DFT results

With DFT-r2SCAN, we obtain for trigonal Ga3CuPr2(0001) [#156] a surface energy γ of 1.21 J m-2.

With DFT-r2SCAN, we obtain for the (001) surface of Nd4Cu2O7 [C2/m] a surface energy γ of 0.94 J m-2.

With DFT-r2SCAN, we obtain for tetragonal Ni2PrP2(103) [#139] (without spin polarization) a surface energy γ of 0.95 J m-2.

Calculations on orthorhombic Al4Ag4Sc3(105) [#71] with DFT-r2SCAN yield a surface energy γ of 1.27 J m-2.

With DFT-r2SCAN, we obtain for hexagonal Hf2YB6(10-13) [#191] a surface energy γ of 2.69 J m-2.

With DFT-r2SCAN, we obtain for the (010) surface of Fe3Ga3Si2 [P-1] a surface energy γ of 1.27 J m-2.

With DFT-r2SCAN, we obtain for the (112) surface of Sc2Ge [Pnma] a surface energy γ of 1.51 J m-2.

With DFT-r2SCAN, we obtain for PbFCl-type BaIF(001) a surface energy γ of 0.08 J m-2.

Calculations on the (210) surface of vysotskite (PdS) [P42/m] with r2SCAN+rVV10 yield a surface energy γ of 1.21 J m-2.

Calculations on rhombohedral Mo2Ba3O9(11-26) [#167] with DFT-r2SCAN yield a surface energy γ of 0.58 J m-2.

Calculations on orthorhombic Pt5Ni(151) [#65] with DFT-r2SCAN yield a surface energy γ of 1.84 J m-2.

Calculations on cubic AcSb(100) [#225] with r2SCAN+rVV10 yield a surface energy γ of 0.64 J m-2.